Task: estimate the hybrid DFT (HSE06) result for cubic HgAt (F4̄3m).
Answer: average DOS within approximately ±0.2 eV of the Fermi level 0.607 states/eV per atom and mean Fermi velocity ⟨v_F⟩ 5.058 10⁵ m/s

Q: What does DFT (r2SCAN) give for tetragonal Mn₂CoZn (P4mm) ((100)-plane biaxial strain: -0.75%)?
A: The average DOS within approximately ±0.2 eV of the Fermi level is 0.761 states/eV per atom, the mean Fermi velocity ⟨v_F⟩ is 2.637 10⁵ m/s, the spin polarization near the Fermi level is -50.49 %, the maximum site-projected spin moment is 3.940 Bohr magnetons, the elastic strain energy is 0.631 meV/atom and the average of the two in-plane principal stresses (tension taken as positive) is -0.935 GPa.

Q: What does r2SCAN+SOC give for tetragonal YAu₂Mg₂ (I4/mmm)?
A: The average DOS within approximately ±0.2 eV of the Fermi level is 0.498 states/eV per atom.

Q: What does hybrid DFT (HSE06) give for trigonal Ta₂Nb₂CN (P3m1) (+2% biaxial (0001) strain at constant perpendicular cell length)?
A: The average DOS within approximately ±0.2 eV of the Fermi level is 0.329 states/eV per atom, the elastic strain energy is 20.21 meV/atom and the average of the two in-plane principal stresses (tension taken as positive) is 11.18 GPa.

Task: estimate the WC result for TiRu2Pt2Al3 (P4mm).
Answer: average DOS within approximately ±0.2 eV of the Fermi level 0.312 states/eV per atom

Task: estimate the vdW-DF-cx result for WMo8 (I4/mmm) (+3.6% biaxial strain in the (100) plane, other dimensions held).
Answer: average DOS within approximately ±0.2 eV of the Fermi level 0.653 states/eV per atom

Task: estimate the DFT (PBEsol) result for orthorhombic La₂Au₄ZnGaIn₂ (C222).
Answer: average DOS within approximately ±0.2 eV of the Fermi level 0.566 states/eV per atom

Task: estimate the DFT (LDA) result for monoclinic tungsten diphosphide (C2/m).
Answer: average DOS within approximately ±0.2 eV of the Fermi level 0.293 states/eV per atom